- bare Co(0001) slab, surface Co atom (bonded to 9 Co, and to C of the adsorbate; 0.1 Å above the adsorbate-free surface's top heavy atom; one of 2 alike) beside the adsorbed product of the step Co(C5H5)(CO)* → Co(C5H5)* + CO* (earlier: CoCp(CO)2 dissociates at its bond to CO), areal coverage of 1.19 per square nanometer: PBEsol ΔSCF on r²SCAN+rVV10 geometries (remark: its lab check passed, but had no case like this; the product may have lower forms; about the mean of a spin-split line) EB(Co 2p3/2) − EB(substrate Co 2p3/2) 0.35 eV
- bare CoSi2(111), ending in a Si-Co-Si trilayer, surface Co atom (bonded to 7 Si, and to W of the adsorbate; 0.3 Å below the adsorbate-free surface's top heavy atom) beside reacted WCl6 (split into Cl5W (on Co and Si) and Cl (on Si)), coverage 0.91 per nm²: r²SCAN ΔSCF on r²SCAN+rVV10 geometries (remark: its lab check passed, but had no case like this; other products may be lower) EB(Co 2p3/2) − EB(substrate Co 2p3/2) 0.34 eV, Co 2p3/2 core-level shift excluding final-state screening, relative to the same line of the substrate 0.53 eV, Co 2p3/2 final-state shift vs. the substrate line -0.19 eV